First-principles data

## TaNb3As4 (P21/m), at a pressure of 3 GPa
WC results
density of states within about 0.4 eV of the Fermi level: 0.627 states/eV per atom